Computed values

Compound, Case, Functional, Remark, Result
a-HfO2 with OH coverage of 6.7 nm⁻², "surface O atom (bonded to Hf, and to W of the adsorbate; 1.1 Å below the adsorbate-free surface's top heavy atom) beside intact adsorbed WCl6, areal coverage of 0.84 per square nanometer", HSE06 ΔSCF on r2SCAN+rVV10 geometries, "its lab check passed, but had no case like this; one small patch, and a learned potential made the glass; at best metastable, as a reacted form is lower; a bond of the surface opens", "O 1s binding energy (referenced to the vacuum level of the adsorbate-free surface, calibrated to one measured line) 535.53 eV; XPS chemical shift of O 1s from the substrate component 1.18 eV"
(101) surface of α-cristobalite SiO2 with a single-silanol density of 4.9 nm⁻², "surface O atom (bonded to Si, and to Zr of the adsorbate; 0.2 Å below the adsorbate-free surface's top heavy atom) beside the adsorbed product of the step O-Zr(C5H5)(NMe2)2* + O3 → O-Zr(NMe2)2(C5H5O3)* (earlier: ZrCp(NMe2)3 binds at O-H and loses NMe2 as HNMe2), areal coverage of 0.61 per square nanometer", r2SCAN ΔSCF on r2SCAN+rVV10 geometries, "its lab check passed, but had no case like this; the product may have lower forms", "O 1s binding energy (referenced to the vacuum level of the adsorbate-free surface, calibrated to one measured line) 536.36 eV; XPS chemical shift of O 1s from the substrate component -1.61 eV; O 1s BE shift from the substrate line (initial-state part only) -0.80 eV; relaxation contribution to the O 1s chemical shift with respect to the substrate peak -0.81 eV"
hydroxylated α-Al2O3(0001) surface with 15.3 bridging OH groups per nm², "surface O atom (bonded to H and 2 Al, and to Al of the adsorbate; donating an H bond to O; 0.1 Å above the adsorbate-free surface's top heavy atom) beside the adsorbed product of the step O-AlEt2* + H2O2 → O-AlEt(OEt)* + H2O (earlier: AlEt3 monomer binds at O-H and loses Et as C2H6), areal coverage of 0.73 per square nanometer", HSE06 ΔSCF on r2SCAN+rVV10 geometries, "its lab check passed, but had no case like this; the product may have lower forms", "O 1s binding energy (referenced to the vacuum level of the adsorbate-free surface, calibrated to one measured line) 536.11 eV; XPS chemical shift of O 1s from the substrate component 1.95 eV"